Simulation summary

Within PBE+D3(BJ), Bi4AsTe2Se2Br (Cm) is found to have an atomic volume of 30.4 Å³/atom.